formula & space group & case & theory & remark & result \\
\hline
tetragonal Cu1 Ge2 Ir1 La1 & #119 & (100) facet, 8.3-Å-thick slab & HSE06 & - & density of states within about 0.2 eV of the Fermi level 0.404 states/eV per atom \\
tetragonal Bi1 Pd4 Pt4 & #139 & - & PBEsol & - & density of states within about 0.2 eV of the Fermi level 1.018 states/eV per atom \\
Ni2 P2 Ta1 & - & thin (11-20)-oriented layer, around 15 Å in thickness, indices relative to the ordered structure's axes, outermost Ni exchanged for Ru & HSE06 & - & density of states within about 0.2 eV of the Fermi level 0.316 states/eV per atom \\
C5 Hf3 Nb1 V1 & - & thin (010)-oriented layer, around 9 Å in thickness, indices relative to the ordered structure's axes, outermost Nb exchanged for W & HISS & - & density of states within about 0.2 eV of the Fermi level 0.203 states/eV per atom \\
Hf6GaP2 & P-62m & (10-10) surface, 12.3 Å film & SOGGA & - & density of states within about 0.2 eV of the Fermi level 0.838 states/eV per atom \\
V2Al3 & P4132 & (001) surface, 10.0 Å film & HSE06 & - & density of states within about 0.2 eV of the Fermi level 0.404 states/eV per atom \\
tetragonal Mg4 Sc1 Zn5 & #123 & - & LDA & doubtful & density of states within about 0.2 eV of the Fermi level 0.425 states/eV per atom \\
HfZrN & P3m1 & - & BLYP & - & density of states within about 0.2 eV of the Fermi level 0.941 states/eV per atom; mean Fermi velocity 2.660 10⁵ m/s \\
monoclinic Al1 Ba2 & #12 & (110) facet, 8.8-Å-thick slab & r2SCAN & - & density of states within about 0.2 eV of the Fermi level 1.168 states/eV per atom \\
tetragonal Ag1 Mg1 Sn1 & #139 & (110) facet, 4.5-Å-thick slab & LDA & - & density of states within about 0.2 eV of the Fermi level 0.336 states/eV per atom \\
PdAu2 & R-3m & (10-11) surface, 8.6 Å film & HSE06 & doubtful & density of states within about 0.2 eV of the Fermi level 0.273 states/eV per atom \\
rhombohedral Co3 Fe3 Mn1 & #160 & (11-20) facet, 6.1-Å-thick slab & PBEsol & doubtful & density of states within about 0.2 eV of the Fermi level 1.199 states/eV per atom; spin polarisation near the Fermi level -40.60 %; largest spin moment on one atom 3.115 μB \\
tetragonal Cu4 La5 Zn1 & #123 & (101) facet, 7.1-Å-thick slab & PBEsol & doubtful & density of states within about 0.2 eV of the Fermi level 1.073 states/eV per atom \\
hexagonal Au3 Cu2 Zr3 & #189 & (10-10) facet, 5.9-Å-thick slab & r2SCAN & - & density of states within about 0.2 eV of the Fermi level 1.271 states/eV per atom \\
Ag1 Au1 Pd1 & - & thin (100)-oriented layer, around 9 Å in thickness, indices relative to the ordered structure's axes, outermost Ag exchanged for Mg & PBEsol & - & density of states within about 0.2 eV of the Fermi level 0.411 states/eV per atom \\
orthorhombic Co5 Fe1 Mn6 & #71 & (001) facet, 11.9-Å-thick slab & r2SCAN & - & density of states within about 0.2 eV of the Fermi level 0.788 states/eV per atom; spin polarisation near the Fermi level 17.38 %; largest spin moment on one atom 3.738 μB \\
Mg5In2Ga & I4/mmm & (100) surface, 6.7 Å film & optB88-vdW & doubtful & density of states within about 0.2 eV of the Fermi level 0.512 states/eV per atom \\
hexagonal hafnium nitride (HfN) & #194 & (11-20) facet, 4.7-Å-thick slab & HSE06 & doubtful & density of states within about 0.2 eV of the Fermi level 0.226 states/eV per atom \\
tetragonal Pb2 Pt1 & #140 & (100) facet, 13.9-Å-thick slab & HSE06 & - & density of states within about 0.2 eV of the Fermi level 0.386 states/eV per atom \\
tetragonal Cu1 Pt2 & #139 & (001) facet, 11.2-Å-thick slab & r2SCAN & - & density of states within about 0.2 eV of the Fermi level 1.353 states/eV per atom \\
TiTe & Pnma & (100) surface, 10.1 Å film & HSE06 & - & density of states within about 0.2 eV of the Fermi level 0.340 states/eV per atom \\
tetragonal As4 Sc5 Se1 & #87 & - & r2SCAN+D3(BJ)-ATM & - & density of states within about 0.2 eV of the Fermi level 0.211 states/eV per atom \\
rhombohedral C1 Hf2 Sn1 & #160 & (11-20) facet, 6.6-Å-thick slab & HSEsol & - & density of states within about 0.2 eV of the Fermi level 0.550 states/eV per atom \\
Ca2ZnGa6 & C2/m & (110) surface, 15.1 Å film & r2SCAN+D3(BJ) & - & density of states within about 0.2 eV of the Fermi level 0.328 states/eV per atom \\